PBEsol gives the (0 0 1) face of monoclinic CsAgTeS3 (No. 14) (8.2 Å thick film) a mean nearest-neighbour distance of 2.555 angstrom, a slab thickness d between the centres of the outermost atoms of 9.012 angstrom and a minimum atomic pair distance r_min of 2.326 angstrom.
r2SCAN gives the (11-20) face of trigonal RbLiRuF6 (No. 149) (10.6 Å thick film) a mean nearest-neighbour distance of 1.954 angstrom, a slab thickness d between the centres of the outermost atoms of 10.12 angstrom and a minimum atomic pair distance r_min of 1.681 angstrom.
r2SCAN gives the (1 0 0) face of orthorhombic AlAsO4 (No. 65) (12.0 Å thick film) a mean nearest-neighbour distance of 1.793 angstrom, a slab thickness d between the centres of the outermost atoms of 11.51 angstrom and a minimum atomic pair distance r_min of 1.718 angstrom.
r2SCAN predicts that the (1 0 1) face of tetragonal LaRu2Sb2 (No. 139) (12.3 Å thick film) has a mean nearest-neighbour distance of 2.659 angstrom, a slab thickness d between the centres of the outermost atoms of 11.64 angstrom and a minimum atomic pair distance r_min of 2.519 angstrom.
r2SCAN gives the (1 0 0) face of tetragonal Ta4FeCo (No. 97) (12.1 Å thick film) a mean nearest-neighbour distance of 2.514 angstrom, a slab thickness d between the centres of the outermost atoms of 10.58 angstrom and a minimum atomic pair distance r_min of 2.403 angstrom.
r2SCAN predicts that the (1 0 0) face of orthorhombic Ir5Pt (No. 65) (7.7 Å thick film) has a mean nearest-neighbour distance of 2.637 angstrom, a slab thickness d between the centres of the outermost atoms of 5.797 angstrom and a minimum atomic pair distance r_min of 2.604 angstrom.
r2SCAN predicts that the (1 0 0) face of tetragonal CaPtSiGe2 (No. 107) (17.4 Å thick film) has a mean nearest-neighbour distance of 2.568 angstrom, a slab thickness d between the centres of the outermost atoms of 15.64 angstrom and a minimum atomic pair distance r_min of 2.326 angstrom.
r2SCAN predicts that the (10-10) surface of PdSn (P63/mmc) (14.1 Å film) has a mean nearest-neighbour distance of 2.700 angstrom, a slab thickness d between the centres of the outermost atoms of 12.49 angstrom and a minimum atomic pair distance r_min of 2.675 angstrom.
r2SCAN gives the (010) surface of SrLaGa2 (P21/m) (4.3 Å film) a mean nearest-neighbour distance of 2.899 angstrom, a slab thickness d between the centres of the outermost atoms of 2.745 angstrom and a minimum atomic pair distance r_min of 2.612 angstrom.
HSE06 predicts that the (1 1 0) face of monoclinic K2OsBr6 (No. 12) (17.6 Å thick film) has a mean nearest-neighbour distance of 2.688 angstrom, a slab thickness d between the centres of the outermost atoms of 15.15 angstrom and a minimum atomic pair distance r_min of 2.452 angstrom.
r2SCAN gives the (11-20) face of hexagonal NbInS2 (No. 187) (9.8 Å thick film) a mean nearest-neighbour distance of 2.530 angstrom, a slab thickness d between the centres of the outermost atoms of 8.570 angstrom and a minimum atomic pair distance r_min of 2.368 angstrom.
r2SCAN predicts that the (0 1 0) face of double perovskite La2NiRuO6 (8.5 Å thick film) has a mean nearest-neighbour distance of 2.040 angstrom, a slab thickness d between the centres of the outermost atoms of 7.642 angstrom and a minimum atomic pair distance r_min of 1.871 angstrom.
r2SCAN gives the (0 0 1) face of tetragonal NbSn2 (No. 139) (4.6 Å thick film) a mean nearest-neighbour distance of 2.921 angstrom, a slab thickness d between the centres of the outermost atoms of 2.899 angstrom and a minimum atomic pair distance r_min of 2.899 angstrom.
r2SCAN gives the (010) surface of NiCu5 (Amm2) (5.0 Å film) a mean nearest-neighbour distance of 2.401 angstrom, a slab thickness d between the centres of the outermost atoms of 3.696 angstrom and a minimum atomic pair distance r_min of 2.324 angstrom.
r2SCAN predicts that the (1 1 0) face of orthorhombic IrIn3 (No. 62) (13.9 Å thick film) has a mean nearest-neighbour distance of 2.730 angstrom, a slab thickness d between the centres of the outermost atoms of 12.60 angstrom and a minimum atomic pair distance r_min of 2.614 angstrom.
PBEsol predicts that a slab model of the (100) surface of Zr2Ge (thickness ≈ 8 Å, Si substituted for the outermost Ge) has a mean nearest-neighbour distance of 2.754 angstrom, a vertical distance between the top and bottom atoms of 6.374 angstrom and a substituent–host NN distance in the slab of 2.725 angstrom.